SnMgO₃ (P2₁/m), biaxial ε_∥ = +3%, (001) plane by r2SCAN+D3(BJ) → lattice parameter a 5.866 Å, unit-cell parameter b 3.329 Å, c-axis length 7.739 Å, ρ 4.515 g/cc, average nearest-neighbor distance 1.973 Å, minimum distance from O to its nearest neighbors 1.950 Å
TaLuN₂O (Ima2) by WC (remark: doubtful: it includes the strain energy of another functional's geometry) → E_form -2.20 eV atom⁻¹
AlGa₂InP₄ (P3m1) by r2SCAN → wavenumber of the lowest-lying optical phonon at the Brillouin zone centre (negative if imaginary) 54.61 cm^-1, direction-averaged lattice contribution to the thermal conductivity at 300 K 40.87 W/m-K, basal-plane (⊥ c) lattice thermal conductivity at T = 300 K 47.30 W/m-K, mean phonon thermal conductivity κ_ph at 300 K, excluding phonon-isotope scattering 41.87 W/m-K
ordered Ta₅Mo₀.₅W₀.₅ (C2/m), biaxial ε_∥ = +0.75%, (001) plane by HSE06 → computed band gap 0.00 eV
AuTa₄ (Fmmm) by HSE06 → bulk modulus 199 GPa
AgCu₃Cs₄ (Pmm2), biaxial ε_∥ = -1%, (001) plane by PBEsol → wavenumber of the lowest-lying optical phonon at the Brillouin zone centre (negative if imaginary) 17.35 cm^-1
vacancy-ordered double perovskite HfCs₂Cl₆ by PBEsol (remark: without LO-TO splitting) → highest optical phonon frequency at Γ 323 cm^-1
InOCl (Pmmn) by LDA → computed E_g (direct) 2.608 eV
InLa₂CaS (P4/mmm) by SevenNet-0 (machine-learned potential) → bulk modulus 55 GPa
W₃Ti₂ (R-3m), biaxial ε_∥ = +1%, (0001) plane by PBEsol+DMFT → maximum long-time d-shell magnetic moment in the paramagnetic phase 0.176 Bohr magnetons, largest instantaneous d-electron local moment 1.609 Bohr magnetons, quasiparticle mass renormalisation 1.116
Al₂SrAs₂ (P6₃/mmc) by r2SCAN → CBM effective mass 0.32 m₀
anticotunnite Li₂O, +0.8% axial strain in the [100] direction by PBEsol → wavenumber of the lowest-lying optical phonon at the Brillouin zone centre (negative if imaginary) 164.3 cm^-1
MoP₂ (Cmc2₁), shear strain of +6.75% between the [001] and [010] directions by r2SCAN → average nearest-neighbor distance 2.258 Å, minimum distance from Mo to its nearest neighbors 2.453 Å, longest Mo–X distance (X = first-shell neighbor) 2.585 Å
ZnCdTl₂F₆ (P4/mmm) by r2SCAN+SOC → E_form -2.25 eV atom⁻¹
PtTiSSe₃ (Pm), biaxial ε_∥ = +1.5%, (100) plane by PBEsol+DMFT → maximum long-time d-shell magnetic moment in the paramagnetic phase 0.000 Bohr magnetons, largest instantaneous d-electron local moment 1.474 Bohr magnetons
Ga₂InSe₂ (Cm), with the lattice vectors of InGa₂Te₂ by PET-OMat-S (machine-learned potential) (remark: without LO-TO splitting) → highest optical phonon frequency at Γ 141 cm^-1